PdPt$_2$Bi in Imma
functional: DFT (r2SCAN)
colour CIELAB (L*): 82
colour CIELAB (a*): 1
colour CIELAB (b*): 0.00
colour CIELAB (C*): 1

Ni$_2$Al in C2/m
functional: DFT (r2SCAN)
colour CIELAB (L*): 81
colour CIELAB (a*): -1
colour CIELAB (b*): 8
colour CIELAB (C*): 8

ScIn$_5$ in Cmmm
functional: DFT (r2SCAN)
colour CIELAB (L*): 89
colour CIELAB (a*): 1
colour CIELAB (b*): 0.00
colour CIELAB (C*): 1

La6As2Se3S in C2/m
functional: r²SCAN+rVV10
colour CIELAB (L*): 49
colour CIELAB (a*): -12
colour CIELAB (b*): -12
colour CIELAB (C*): 17

RhIr7 in Fm-3m
functional: DFT (r2SCAN)
colour CIELAB (L*): 89
colour CIELAB (a*): 1
colour CIELAB (b*): -1
colour CIELAB (C*): 1

TaWCr2 in Fm-3m
functional: DFT (r2SCAN)
colour CIELAB (L*): 80
colour CIELAB (a*): -1
colour CIELAB (b*): -3
colour CIELAB (C*): 3

YMg$_4$Pd$_{15}$ in P4/mmm
functional: DFT (r2SCAN)
colour CIELAB (L*): 78
colour CIELAB (a*): 2
colour CIELAB (b*): -4
colour CIELAB (C*): 4

CuAu-type LiBi
functional: DFT (r2SCAN)
colour CIELAB (L*): 86
colour CIELAB (a*): 7
colour CIELAB (b*): 0.00
colour CIELAB (C*): 7

SrNiP$_2$ in Cmcm
functional: DFT (r2SCAN)
colour CIELAB (L*): 72
colour CIELAB (a*): 2
colour CIELAB (b*): 8
colour CIELAB (C*): 9

NbNi$_3$Zn$_2$ in P4/mmm
functional: DFT (r2SCAN)
colour CIELAB (L*): 80
colour CIELAB (a*): 2
colour CIELAB (b*): 5
colour CIELAB (C*): 6

RhAgIn2 in P4/mmm
functional: DFT (r2SCAN)
colour CIELAB (L*): 79
colour CIELAB (a*): 0.00
colour CIELAB (b*): 8
colour CIELAB (C*): 8

Zr$_3$Rh$_4$Cu in Pmmm
functional: DFT (r2SCAN)
colour CIELAB (L*): 77
colour CIELAB (a*): -1
colour CIELAB (b*): 1
colour CIELAB (C*): 1

CaLaCuGe3 in Fmmm
functional: DFT (r2SCAN)
colour CIELAB (L*): 74
colour CIELAB (a*): -1
colour CIELAB (b*): 0.00
colour CIELAB (C*): 1

ZrAl2B6 in P6/mmm
functional: DFT (r2SCAN)
colour CIELAB (L*): 75
colour CIELAB (a*): 4
colour CIELAB (b*): 3
colour CIELAB (C*): 5

Ca$_2$Pt$_2$AsP in Pmc2$_1$
functional: DFT (r2SCAN)
colour CIELAB (L*): 73
colour CIELAB (a*): 2
colour CIELAB (b*): -1
colour CIELAB (C*): 2

Ca$_2$Rh$_4$Ga$_3$Sn in P$\bar{4}$m2
functional: DFT (r2SCAN)
colour CIELAB (L*): 82
colour CIELAB (a*): -2
colour CIELAB (b*): 4
colour CIELAB (C*): 4